Computed values

compound & symmetry & system & method & remark & result \\
\hline
Zn2HfSnO6 & R3 & +4.5% shear strain between [0001] and [11-20] & PBE & - & mean nearest-neighbour distance 2.003 Å; shortest Sn nearest-neighbour distance 2.055 Å; distance from tin to the furthest atom in its first coordination sphere 2.148 Å \\
SiO₂ & Cc & +1.2% shear strain between [100] and [010] & LDA & doubtful & orientationally averaged effective hole mass (harmonic average) 2.567 m₀ \\